Relaxed structures from a DFT study of Mg at the coincidence interface of Ru(0001) with bcc Ta(110)

They can include metastable forms and reference structures, such as a clean host or a free molecule. Learned potentials proposed many of the starting structures, and made any amorphous part.

A periodic cell (MgRu83Ta40), relaxed in r2SCAN with the first 22 atoms held:
124
Lattice="-4.0563 7.0257 0 -6.7605 -7.0257 0 -0.5443 -0.341 24.4468" pbc="T T T"
Ta -5.84 -5.061 20.402
Ta -8.843 -3.606 20.443
Ta -6.482 -2.196 20.449
Ta -9.472 -0.865 20.43
Ta -4.063 -0.865 20.43
Ta -7.08 0.648 20.432
Ta -1.671 0.648 20.432
Ta -4.488 1.965 20.402
Ta -7.491 3.42 20.443
Ta -5.131 4.83 20.449
Ru -6.695 -4.581 22.696
Ru -5.197 -2.349 22.712
Ru -7.977 -2.241 22.729
Ru -2.569 -2.241 22.729
Ru -9.255 0.135 22.736
Ru -3.846 0.135 22.736
Ru -7.994 2.344 22.735
Ru -2.585 2.344 22.735
Ru -5.344 2.445 22.696
Ru -3.846 4.677 22.712
Ru -6.494 -0.021 22.759
Ru -1.085 -0.021 22.759
Ru -6.048 -5.844 0.429
Ru -7.432 -3.506 0.423
Ru -4.719 -3.527 0.416
Ru -8.766 -1.159 0.418
Ru -6.048 -1.193 0.423
Ru -3.358 -1.158 0.416
Ru -7.379 1.158 0.44
Ru -4.696 1.18 0.437
Ru -1.972 1.158 0.44
Ru -6.081 3.521 0.417
Ru -3.368 3.498 0.409
Ru -4.695 5.833 0.422
Ru -6.067 -4.29 2.533
Ru -7.415 -1.958 2.524
Ru -4.702 -1.964 2.534
Ru -2.006 -1.956 2.52
Ru -8.761 0.385 2.527
Ru -6.05 0.378 2.535
Ru -3.351 0.386 2.531
Ru -0.64 0.376 2.53
Ru -7.415 2.725 2.537
Ru -4.716 2.736 2.534
Ru -2.009 2.725 2.535
Ru -3.349 5.064 2.521
Ru -6.067 -5.862 4.667
Ru -7.423 -3.524 4.68
Ru -4.713 -3.52 4.683
Ru -8.771 -1.18 4.677
Ru -6.067 -1.186 4.663
Ru -3.36 -1.189 4.662
Ru -7.427 1.165 4.66
Ru -4.715 1.163 4.687
Ru -2.005 1.162 4.661
Ru -6.073 3.509 4.671
Ru -3.358 3.509 4.665
Ru -4.711 5.846 4.679
Ru -6.068 -4.307 6.818
Ru -7.416 -1.969 6.806
Ru -4.714 -1.95 6.824
Ru -2.008 -1.97 6.808
Ru -8.776 0.379 6.818
Ru -6.088 0.382 6.763
Ru -3.362 0.369 6.766
Ru -0.67 0.388 6.812
Ru -7.421 2.717 6.83
Ru -4.719 2.723 6.776
Ru -2.028 2.718 6.83
Ru -3.364 5.065 6.813
Ru -6.096 -5.883 8.924
Ru -7.423 -3.536 8.917
Ru -4.73 -3.505 8.931
Ru -8.759 -1.205 8.907
Ru -6.083 -1.191 8.926
Ru -3.322 -1.232 8.924
Ru -7.479 1.169 8.948
Ru -2.033 1.174 8.926
Ru -6.088 3.508 8.934
Ru -3.371 3.533 8.934
Ru -4.724 5.85 8.926
Mg -4.753 1.134 8.975
Ru -7.324 -2.058 11.04
Ru -6.046 -4.374 11.075
Ru -4.7 -1.88 11.073
Ru -8.861 0.32 11.05
Ru -3.434 0.32 11.148
Ru -0.768 0.449 11.076
Ru -7.469 2.763 11.072
Ru -2.058 2.764 11.063
Ru -5.963 4.978 11.071
Ru -3.338 5.131 11.063
Ru -6.267 0.407 11.22
Ru -4.678 2.629 11.171
Ta -7.374 -4.264 13.346
Ta -4.964 -2.932 13.358
Ta -7.979 -1.41 13.353
Ta -2.588 -1.427 13.386
Ta -10.815 -0.125 13.379
Ta -5.376 -0.096 13.431
Ta -2.951 1.346 13.392
Ta -8.409 1.356 13.367
Ta -6.035 2.755 13.37
Ta -3.609 4.083 13.36
Ta -5.898 -4.977 15.726
Ta -8.854 -3.6 15.72
Ta -6.448 -2.179 15.728
Ta -9.41 -0.779 15.719
Ta -3.994 -0.78 15.746
Ta -4.541 2.044 15.739
Ta -7.509 3.427 15.733
Ta -5.091 4.839 15.741
Ta -6.965 0.621 15.757
Ta -1.537 0.608 15.755
Ta -7.376 -4.311 18.05
Ta -4.971 -2.893 18.071
Ta -7.93 -1.509 18.067
Ta -2.519 -1.513 18.077
Ta -10.92 -0.085 18.067
Ta -5.514 -0.083 18.074
Ta -8.472 1.319 18.073
Ta -3.061 1.317 18.078
Ta -6.024 2.714 18.056
Ta -3.615 4.135 18.07

A slab (MgRu83Ta40), relaxed in r2SCAN with the first 22 atoms held:
124
Lattice="-4.0563 7.0257 0 -6.7605 -7.0257 0 0 0 34.99" pbc="T T F"
Ta -5.84 -5.061 13.443
Ta -4.488 1.965 13.443
Ta -6.482 -2.196 13.49
Ta -9.472 -0.865 13.47
Ta -4.063 -0.865 13.47
Ta -7.08 0.648 13.472
Ta -1.671 0.648 13.472
Ta -7.491 3.42 13.483
Ta -2.083 3.42 13.483
Ta -5.131 4.83 13.49
Ru -6.695 -4.581 15.737
Ru -5.344 2.445 15.737
Ru -5.197 -2.349 15.753
Ru -7.977 -2.241 15.77
Ru -2.569 -2.241 15.77
Ru -6.494 -0.021 15.8
Ru -1.085 -0.021 15.8
Ru -9.255 0.135 15.776
Ru -3.846 0.135 15.776
Ru -7.994 2.344 15.776
Ru -2.585 2.344 15.776
Ru -3.846 4.677 15.753
Ta -7.412 -4.32 6.498
Ta -4.973 -2.915 6.498
Ta -7.949 -1.506 6.504
Ta -2.541 -1.506 6.504
Ta -5.511 -0.104 6.498
Ta -0.103 -0.104 6.498
Ta -8.49 1.302 6.501
Ta -3.082 1.302 6.501
Ta -6.06 2.706 6.498
Ta -3.622 4.11 6.499
Ta -5.919 -5.018 8.765
Ta -3.484 -3.615 8.759
Ta -6.462 -2.212 8.764
Ta -9.44 -0.806 8.764
Ta -4.031 -0.806 8.764
Ta -7.002 0.597 8.764
Ta -1.594 0.597 8.764
Ta -4.567 2.007 8.765
Ta -2.132 3.411 8.759
Ta -5.11 4.814 8.764
Ta -7.392 -4.326 11.091
Ta -4.983 -2.903 11.107
Ta -7.943 -1.519 11.108
Ta -2.534 -1.519 11.108
Ta -5.527 -0.098 11.108
Ta -0.119 -0.098 11.108
Ta -8.488 1.304 11.11
Ta -3.081 1.305 11.11
Ta -6.04 2.7 11.09
Ta -3.631 4.124 11.106
Ru -6.59 -6.181 17.917
Ru -5.26 -3.864 17.906
Ru -7.971 -3.841 17.914
Ru -9.305 -1.494 17.912
Ru -6.587 -1.53 17.918
Ru -3.897 -1.495 17.911
Ru -7.92 0.822 17.934
Ru -5.238 0.847 17.911
Ru -2.511 0.822 17.934
Ru -6.619 3.185 17.908
Ru -3.909 3.16 17.899
Ru -5.236 5.497 17.917
Ru -6.606 -4.624 20.02
Ru -7.954 -2.286 20.017
Ru -5.24 -2.294 20.014
Ru -2.543 -2.287 20.015
Ru -6.589 0.048 20.023
Ru -1.183 0.045 20.031
Ru -9.298 0.055 20.023
Ru -3.888 0.055 20.019
Ru -7.952 2.393 20.017
Ru -5.253 2.404 20.036
Ru -2.546 2.393 20.017
Ru -3.89 4.731 20.013
Ru -6.598 -6.191 22.157
Ru -7.952 -3.851 22.159
Ru -5.248 -3.848 22.158
Ru -9.305 -1.505 22.157
Ru -6.598 -1.51 22.155
Ru -3.894 -1.506 22.155
Ru -7.949 0.833 22.169
Ru -5.244 0.836 22.154
Ru -2.542 0.833 22.174
Ru -6.599 3.176 22.16
Ru -3.897 3.176 22.161
Ru -5.244 5.516 22.172
Ru -6.602 -4.63 24.298
Ru -7.954 -2.289 24.3
Ru -5.246 -2.288 24.303
Ru -2.544 -2.291 24.301
Ru -9.301 0.056 24.304
Ru -6.597 0.059 24.299
Ru -3.897 0.054 24.3
Ru -1.195 0.051 24.316
Ru -7.947 2.399 24.301
Ru -5.248 2.397 24.322
Ru -2.548 2.4 24.305
Ru -3.894 4.734 24.305
Ru -6.602 -6.193 26.432
Ru -5.258 -3.85 26.425
Ru -7.944 -3.845 26.43
Ru -9.298 -1.5 26.43
Ru -6.6 -1.508 26.42
Ru -3.903 -1.51 26.426
Ru -7.95 0.841 26.44
Ru -2.547 0.84 26.445
Ru -5.247 0.858 26.424
Ru -6.579 3.168 26.431
Ru -3.918 3.164 26.438
Ru -5.246 5.511 26.445
Ru -6.602 -4.63 28.475
Ru -7.943 -2.259 28.471
Ru -5.255 -2.285 28.467
Ru -2.587 -2.23 28.482
Ru -9.308 0.037 28.484
Ru -6.634 0.002 28.475
Ru -3.855 -0.004 28.48
Ru -1.195 0.048 28.496
Ru -8.005 2.412 28.476
Ru -2.485 2.397 28.484
Ru -3.858 4.796 28.484
Mg -5.246 2.398 29.012

A slab (MgRu84Ta40), relaxed in r2SCAN with the first 22 atoms held:
125
Lattice="-4.0563 7.0257 0 -6.7605 -7.0257 0 0 0 34.99" pbc="T T F"
Ta -5.84 -5.061 13.443
Ta -4.488 1.965 13.443
Ta -6.482 -2.196 13.49
Ta -9.472 -0.865 13.47
Ta -4.063 -0.865 13.47
Ta -7.08 0.648 13.472
Ta -1.671 0.648 13.472
Ta -7.491 3.42 13.483
Ta -2.083 3.42 13.483
Ta -5.131 4.83 13.49
Ru -6.695 -4.581 15.737
Ru -5.344 2.445 15.737
Ru -5.197 -2.349 15.753
Ru -7.977 -2.241 15.77
Ru -2.569 -2.241 15.77
Ru -6.494 -0.021 15.8
Ru -1.085 -0.021 15.8
Ru -9.255 0.135 15.776
Ru -3.846 0.135 15.776
Ru -7.994 2.344 15.776
Ru -2.585 2.344 15.776
Ru -3.846 4.677 15.753
Ta -7.412 -4.319 6.499
Ta -4.973 -2.915 6.499
Ta -7.948 -1.506 6.504
Ta -2.54 -1.506 6.504
Ta -5.511 -0.104 6.498
Ta -0.103 -0.104 6.498
Ta -8.49 1.303 6.502
Ta -3.082 1.303 6.502
Ta -6.059 2.706 6.499
Ta -3.621 4.111 6.499
Ta -5.918 -5.018 8.765
Ta -3.484 -3.614 8.759
Ta -6.462 -2.211 8.764
Ta -9.44 -0.806 8.764
Ta -4.031 -0.806 8.764
Ta -7.001 0.597 8.765
Ta -1.593 0.597 8.765
Ta -4.566 2.008 8.765
Ta -2.132 3.411 8.759
Ta -5.11 4.814 8.764
Ta -7.392 -4.325 11.09
Ta -4.983 -2.902 11.107
Ta -7.943 -1.519 11.108
Ta -2.534 -1.519 11.108
Ta -5.527 -0.098 11.108
Ta -0.119 -0.098 11.108
Ta -8.488 1.304 11.11
Ta -3.08 1.304 11.11
Ta -6.04 2.7 11.09
Ta -3.631 4.124 11.107
Ru -6.587 -6.182 17.916
Ru -5.257 -3.866 17.905
Ru -7.969 -3.842 17.914
Ru -9.303 -1.496 17.91
Ru -6.585 -1.531 17.916
Ru -3.895 -1.496 17.911
Ru -7.917 0.821 17.933
Ru -5.235 0.844 17.916
Ru -2.508 0.821 17.934
Ru -6.617 3.184 17.913
Ru -3.905 3.16 17.905
Ru -5.233 5.495 17.916
Ru -6.601 -4.625 20.021
Ru -7.949 -2.289 20.017
Ru -5.236 -2.296 20.016
Ru -2.541 -2.29 20.017
Ru -6.585 0.044 20.027
Ru -1.177 0.044 20.026
Ru -9.294 0.052 20.022
Ru -3.885 0.052 20.022
Ru -7.949 2.392 20.02
Ru -5.25 2.401 20.021
Ru -2.541 2.391 20.019
Ru -3.885 4.729 20.016
Ru -6.59 -6.193 22.155
Ru -7.946 -3.853 22.16
Ru -5.243 -3.854 22.16
Ru -9.297 -1.509 22.157
Ru -6.594 -1.511 22.155
Ru -3.891 -1.51 22.156
Ru -7.945 0.83 22.163
Ru -5.242 0.833 22.155
Ru -2.536 0.831 22.155
Ru -6.594 3.171 22.161
Ru -3.891 3.173 22.159
Ru -5.239 5.514 22.154
Ru -6.595 -4.631 24.306
Ru -7.946 -2.292 24.304
Ru -5.239 -2.289 24.302
Ru -2.536 -2.289 24.303
Ru -9.296 0.05 24.314
Ru -6.594 0.051 24.313
Ru -3.885 0.051 24.303
Ru -1.187 0.051 24.303
Ru -7.946 2.393 24.312
Ru -5.241 2.394 24.306
Ru -2.536 2.395 24.302
Ru -3.89 4.734 24.303
Ru -6.601 -6.186 26.429
Ru -5.248 -3.85 26.428
Ru -9.297 -1.521 26.434
Ru -6.595 -1.517 26.431
Ru -3.888 -1.508 26.437
Ru -5.235 0.837 26.427
Ru -2.536 0.834 26.444
Ru -6.586 3.177 26.429
Ru -3.889 3.171 26.447
Ru -5.241 5.518 26.441
Ru -7.948 -3.853 26.454
Ru -7.946 0.832 26.451
Ru -6.587 -4.636 28.493
Ru -7.945 -2.283 28.493
Ru -5.243 -2.291 28.481
Ru -2.54 -2.293 28.479
Ru -9.343 0.025 28.488
Ru -6.554 0.033 28.488
Ru -3.898 0.052 28.482
Ru -1.177 0.056 28.486
Ru -7.943 2.437 28.488
Ru -5.247 2.388 28.491
Ru -2.54 2.389 28.491
Ru -3.888 4.74 28.486
Mg -7.951 0.83 30.617

A slab (MgRu84Ta40), relaxed in r2SCAN with the first 22 atoms held:
125
Lattice="-4.0563 7.0257 0 -6.7605 -7.0257 0 0 0 34.99" pbc="T T F"
Ta -5.84 -5.061 13.443
Ta -4.488 1.965 13.443
Ta -6.482 -2.196 13.49
Ta -9.472 -0.865 13.47
Ta -4.063 -0.865 13.47
Ta -7.08 0.648 13.472
Ta -1.671 0.648 13.472
Ta -7.491 3.42 13.483
Ta -2.083 3.42 13.483
Ta -5.131 4.83 13.49
Ru -6.695 -4.581 15.737
Ru -5.344 2.445 15.737
Ru -5.197 -2.349 15.753
Ru -7.977 -2.241 15.77
Ru -2.569 -2.241 15.77
Ru -6.494 -0.021 15.8
Ru -1.085 -0.021 15.8
Ru -9.255 0.135 15.776
Ru -3.846 0.135 15.776
Ru -7.994 2.344 15.776
Ru -2.585 2.344 15.776
Ru -3.846 4.677 15.753
Ta -7.412 -4.319 6.499
Ta -4.973 -2.915 6.499
Ta -7.949 -1.506 6.504
Ta -2.54 -1.506 6.504
Ta -5.511 -0.104 6.498
Ta -0.103 -0.104 6.498
Ta -8.49 1.303 6.501
Ta -3.082 1.303 6.501
Ta -6.059 2.706 6.499
Ta -3.621 4.111 6.499
Ta -5.918 -5.018 8.765
Ta -3.484 -3.614 8.759
Ta -6.462 -2.211 8.764
Ta -9.44 -0.806 8.764
Ta -4.031 -0.806 8.764
Ta -7.001 0.597 8.765
Ta -1.593 0.597 8.764
Ta -4.566 2.007 8.765
Ta -2.132 3.412 8.759
Ta -5.11 4.814 8.764
Ta -7.392 -4.326 11.09
Ta -4.983 -2.902 11.107
Ta -7.943 -1.519 11.108
Ta -2.534 -1.519 11.108
Ta -5.527 -0.098 11.108
Ta -0.119 -0.098 11.108
Ta -8.488 1.304 11.11
Ta -3.08 1.304 11.11
Ta -6.04 2.7 11.09
Ta -3.631 4.123 11.107
Ru -6.587 -6.182 17.916
Ru -5.257 -3.866 17.905
Ru -7.97 -3.842 17.913
Ru -9.304 -1.495 17.911
Ru -6.586 -1.53 17.916
Ru -3.895 -1.496 17.911
Ru -7.917 0.821 17.933
Ru -5.235 0.844 17.916
Ru -2.509 0.821 17.934
Ru -6.618 3.184 17.913
Ru -3.905 3.16 17.905
Ru -5.234 5.495 17.916
Ru -6.602 -4.625 20.021
Ru -7.95 -2.289 20.017
Ru -5.237 -2.296 20.015
Ru -2.541 -2.289 20.019
Ru -6.586 0.045 20.026
Ru -1.178 0.045 20.027
Ru -9.296 0.053 20.023
Ru -3.886 0.053 20.023
Ru -7.95 2.392 20.02
Ru -5.25 2.401 20.021
Ru -2.542 2.392 20.02
Ru -3.886 4.73 20.016
Ru -6.592 -6.192 22.154
Ru -7.947 -3.853 22.161
Ru -5.243 -3.851 22.159
Ru -9.3 -1.509 22.157
Ru -6.593 -1.51 22.154
Ru -3.892 -1.509 22.157
Ru -7.945 0.832 22.159
Ru -5.242 0.834 22.157
Ru -2.538 0.831 22.157
Ru -6.596 3.171 22.163
Ru -3.893 3.175 22.159
Ru -5.241 5.515 22.156
Ru -6.596 -4.632 24.305
Ru -7.949 -2.29 24.302
Ru -5.24 -2.287 24.303
Ru -2.538 -2.288 24.307
Ru -9.299 0.051 24.309
Ru -6.594 0.052 24.311
Ru -3.888 0.052 24.309
Ru -1.186 0.052 24.306
Ru -7.946 2.395 24.311
Ru -5.244 2.395 24.311
Ru -2.536 2.395 24.304
Ru -3.89 4.739 24.304
Ru -6.597 -6.193 26.442
Ru -7.949 -3.853 26.446
Ru -5.249 -3.848 26.429
Ru -9.3 -1.508 26.445
Ru -6.596 -1.517 26.432
Ru -3.887 -1.506 26.442
Ru -7.95 0.832 26.434
Ru -5.241 0.833 26.433
Ru -2.536 0.833 26.443
Ru -6.595 3.179 26.435
Ru -3.884 3.179 26.428
Ru -5.244 5.519 26.444
Ru -6.591 -4.634 28.487
Ru -7.947 -2.286 28.486
Ru -5.24 -2.286 28.482
Ru -2.54 -2.299 28.495
Ru -6.599 0.008 28.485
Ru -9.29 0.061 28.495
Ru -3.898 0.058 28.494
Ru -1.188 0.052 28.486
Ru -7.989 2.414 28.486
Ru -5.198 2.422 28.486
Ru -2.547 2.389 28.486
Ru -3.893 4.74 28.485
Mg -6.59 1.616 30.623

A slab (MgRu83Ta40), relaxed in r2SCAN with the first 22 atoms held:
124
Lattice="-4.0563 7.0257 0 -6.7605 -7.0257 0 0 0 34.99" pbc="T T F"
Ta -5.84 -5.061 13.443
Ta -4.488 1.965 13.443
Ta -6.482 -2.196 13.49
Ta -9.472 -0.865 13.47
Ta -4.063 -0.865 13.47
Ta -7.08 0.648 13.472
Ta -1.671 0.648 13.472
Ta -7.491 3.42 13.483
Ta -2.083 3.42 13.483
Ta -5.131 4.83 13.49
Ru -6.695 -4.581 15.737
Ru -5.344 2.445 15.737
Ru -5.197 -2.349 15.753
Ru -7.977 -2.241 15.77
Ru -2.569 -2.241 15.77
Ru -6.494 -0.021 15.8
Ru -1.085 -0.021 15.8
Ru -9.255 0.135 15.776
Ru -3.846 0.135 15.776
Ru -7.994 2.344 15.776
Ru -2.585 2.344 15.776
Ru -3.846 4.677 15.753
Ta -7.411 -4.318 6.498
Ta -4.973 -2.914 6.499
Ta -7.948 -1.504 6.503
Ta -2.54 -1.504 6.503
Ta -5.511 -0.103 6.498
Ta -0.102 -0.103 6.498
Ta -8.49 1.304 6.501
Ta -3.081 1.304 6.501
Ta -6.059 2.707 6.498
Ta -3.621 4.112 6.498
Ta -5.918 -5.017 8.765
Ta -3.483 -3.613 8.759
Ta -6.461 -2.21 8.764
Ta -9.439 -0.805 8.764
Ta -4.031 -0.805 8.764
Ta -7.001 0.598 8.764
Ta -1.593 0.598 8.764
Ta -4.566 2.009 8.764
Ta -2.131 3.413 8.758
Ta -5.109 4.816 8.764
Ta -7.392 -4.325 11.089
Ta -4.983 -2.902 11.106
Ta -7.942 -1.518 11.107
Ta -2.534 -1.518 11.107
Ta -5.527 -0.097 11.108
Ta -0.119 -0.097 11.108
Ta -8.488 1.305 11.111
Ta -3.079 1.305 11.11
Ta -6.039 2.701 11.089
Ta -3.631 4.125 11.106
Ru -6.587 -6.183 17.914
Ru -5.258 -3.866 17.901
Ru -7.971 -3.842 17.911
Ru -9.304 -1.497 17.918
Ru -6.587 -1.531 17.912
Ru -3.895 -1.495 17.913
Ru -7.917 0.82 17.93
Ru -5.236 0.843 17.919
Ru -2.508 0.822 17.938
Ru -6.618 3.184 17.912
Ru -3.906 3.16 17.903
Ru -5.234 5.495 17.913
Ru -6.603 -4.624 20.017
Ru -7.951 -2.289 20.022
Ru -5.237 -2.295 20.013
Ru -2.544 -2.289 20.016
Ru -6.588 0.044 20.035
Ru -1.177 0.044 20.036
Ru -9.295 0.052 20.027
Ru -3.886 0.054 20.026
Ru -7.95 2.393 20.017
Ru -5.252 2.4 20.021
Ru -2.542 2.392 20.03
Ru -3.887 4.731 20.019
Ru -6.597 -6.187 22.151
Ru -7.947 -3.859 22.157
Ru -5.245 -3.852 22.158
Ru -9.301 -1.508 22.188
Ru -6.588 -1.511 22.152
Ru -3.891 -1.508 22.159
Ru -7.941 0.836 22.152
Ru -5.243 0.831 22.162
Ru -2.537 0.832 22.168
Ru -6.596 3.175 22.161
Ru -3.895 3.168 22.157
Ru -5.249 5.514 22.153
Ru -6.595 -4.631 24.307
Ru -7.933 -2.297 24.262
Ru -5.242 -2.29 24.308
Ru -2.541 -2.291 24.31
Ru -6.602 0.047 24.312
Ru -1.179 0.046 24.31
Ru -9.299 0.067 24.263
Ru -3.892 0.052 24.306
Ru -7.95 2.396 24.31
Ru -5.246 2.394 24.306
Ru -2.539 2.404 24.312
Ru -3.906 4.73 24.259
Mg -9.301 -1.509 26.444
Ru -5.241 0.842 26.447
Ru -2.539 0.83 26.445
Ru -3.905 3.155 26.45
Ru -6.616 -6.162 26.46
Ru -7.932 -3.882 26.46
Ru -5.248 -3.853 26.461
Ru -6.569 -1.504 26.456
Ru -3.894 -1.511 26.455
Ru -7.932 0.854 26.457
Ru -6.602 3.166 26.458
Ru -5.271 5.518 26.453
Ru -6.594 -4.628 28.513
Ru -7.91 -2.307 28.537
Ru -5.262 -2.277 28.503
Ru -2.525 -2.287 28.499
Ru -1.207 0.045 28.482
Ru -9.295 0.094 28.536
Ru -6.59 0.052 28.477
Ru -3.886 0.059 28.504
Ru -7.962 2.37 28.507
Ru -5.233 2.402 28.502
Ru -2.553 2.383 28.479
Ru -3.94 4.709 28.538

A slab (MgRu84Ta40), relaxed in r2SCAN with the first 22 atoms held:
125
Lattice="-4.0563 7.0257 0 -6.7605 -7.0257 0 0 0 34.99" pbc="T T F"
Ta -5.84 -5.061 13.443
Ta -4.488 1.965 13.443
Ta -6.482 -2.196 13.49
Ta -9.472 -0.865 13.47
Ta -4.063 -0.865 13.47
Ta -7.08 0.648 13.472
Ta -1.671 0.648 13.472
Ta -7.491 3.42 13.483
Ta -2.083 3.42 13.483
Ta -5.131 4.83 13.49
Ru -6.695 -4.581 15.737
Ru -5.344 2.445 15.737
Ru -5.197 -2.349 15.753
Ru -7.977 -2.241 15.77
Ru -2.569 -2.241 15.77
Ru -6.494 -0.021 15.8
Ru -1.085 -0.021 15.8
Ru -9.255 0.135 15.776
Ru -3.846 0.135 15.776
Ru -7.994 2.344 15.776
Ru -2.585 2.344 15.776
Ru -3.846 4.677 15.753
Mg -5.122 4.813 4.188
Ta -3.082 1.304 6.448
Ta -7.402 -4.313 6.481
Ta -4.975 -2.916 6.474
Ta -7.946 -1.506 6.479
Ta -2.586 -1.47 6.523
Ta -5.52 -0.11 6.481
Ta -8.489 1.301 6.478
Ta -6.051 2.727 6.465
Ta -3.576 4.078 6.515
Ta -4.168 6.901 6.464
Ta -5.91 -5.02 8.755
Ta -3.486 -3.611 8.754
Ta -6.461 -2.212 8.771
Ta -9.437 -0.81 8.759
Ta -4.051 -0.793 8.792
Ta -7.01 0.598 8.755
Ta -1.591 0.601 8.762
Ta -4.568 2.005 8.762
Ta -2.113 3.399 8.786
Ta -5.11 4.815 8.766
Ta -7.387 -4.331 11.087
Ta -4.982 -2.901 11.109
Ta -7.943 -1.52 11.111
Ta -2.531 -1.52 11.111
Ta -5.532 -0.093 11.106
Ta -0.118 -0.102 11.107
Ta -8.488 1.305 11.107
Ta -3.08 1.304 11.112
Ta -6.04 2.705 11.089
Ta -3.635 4.125 11.109
Ru -6.587 -6.182 17.916
Ru -5.257 -3.866 17.905
Ru -7.969 -3.842 17.913
Ru -9.303 -1.496 17.91
Ru -6.586 -1.531 17.915
Ru -3.895 -1.496 17.91
Ru -7.917 0.821 17.933
Ru -5.235 0.844 17.916
Ru -2.509 0.821 17.933
Ru -6.617 3.184 17.913
Ru -3.905 3.16 17.904
Ru -5.234 5.495 17.915
Ru -6.601 -4.624 20.021
Ru -7.949 -2.289 20.017
Ru -5.237 -2.296 20.016
Ru -2.541 -2.289 20.017
Ru -6.585 0.045 20.026
Ru -1.177 0.045 20.026
Ru -9.294 0.053 20.022
Ru -3.886 0.053 20.022
Ru -7.949 2.392 20.02
Ru -5.249 2.401 20.021
Ru -2.541 2.392 20.02
Ru -3.885 4.73 20.015
Ru -6.592 -6.193 22.156
Ru -7.947 -3.853 22.162
Ru -5.243 -3.852 22.161
Ru -9.299 -1.509 22.158
Ru -6.592 -1.511 22.156
Ru -3.89 -1.509 22.158
Ru -7.945 0.831 22.157
Ru -5.24 0.833 22.156
Ru -2.536 0.831 22.157
Ru -6.594 3.173 22.162
Ru -3.89 3.174 22.161
Ru -5.24 5.514 22.156
Ru -6.594 -4.632 24.306
Ru -7.945 -2.29 24.304
Ru -5.241 -2.289 24.304
Ru -2.537 -2.29 24.304
Ru -9.297 0.052 24.304
Ru -6.593 0.052 24.305
Ru -3.888 0.052 24.304
Ru -1.185 0.052 24.305
Ru -7.946 2.394 24.305
Ru -5.242 2.394 24.306
Ru -2.537 2.394 24.305
Ru -3.889 4.737 24.304
Ru -6.594 -6.193 26.437
Ru -7.946 -3.851 26.439
Ru -5.242 -3.851 26.438
Ru -9.298 -1.509 26.44
Ru -6.593 -1.51 26.439
Ru -3.889 -1.509 26.44
Ru -7.946 0.833 26.44
Ru -5.242 0.833 26.437
Ru -2.538 0.832 26.44
Ru -6.594 3.175 26.439
Ru -3.889 3.174 26.438
Ru -5.241 5.516 26.439
Ru -6.594 -4.631 28.482
Ru -7.946 -2.29 28.483
Ru -5.242 -2.289 28.483
Ru -2.538 -2.29 28.483
Ru -9.3 0.051 28.483
Ru -6.595 0.051 28.483
Ru -3.892 0.051 28.483
Ru -1.187 0.051 28.483
Ru -7.946 2.393 28.483
Ru -5.242 2.394 28.482
Ru -2.538 2.393 28.483
Ru -3.89 4.736 28.483
